First-principles data

LDA gives W3VS3Se5 in P3m1 a magnetic moment of 0.04 μB/atom.

GGA-PBEsol gives RuMgO4 in I4_1/amd a formation energy of -1.35 eV/atom.

optPBE-vdW gives FeCo4In5 in P4/mmm (+1.6% uniaxial strain along [110]) a density of states within about 0.2 eV of the Fermi level of 0.796 states/eV per atom, a spin polarisation near the Fermi level of -9.83 % and a largest spin moment on one atom of 2.156 μB.

GGA-PBEsol gives Mo4AlGeC2 in P-6m2 (+2.4% biaxial strain in the (10-10) plane, other dimensions held) a computed band gap of 0.00 eV.

TPSSh predicts that Mo2O2ICl7 in P1 (+0.75% biaxial strain in the (100) plane) has a computed smallest direct gap of 1.206 eV.

PET-OMat-S (machine-learned potential) predicts that CoCuLaP2 in I-4m2 has a bulk modulus of 88 GPa.

r²SCAN gives Ti5CoSi2 in P-4m2 a density of 5.145 g/cm³, a mean distance to the nearest neighbour of 2.467 Å, a lattice constant a of 4.845 Å, a lattice constant c of 4.874 Å and a mean distance from the Ti site to its 14 nearest neighbours of 2.823 Å.

optPBE-vdW predicts that W5Se2 in I4/mmm has a formation energy of 0.07 eV/atom.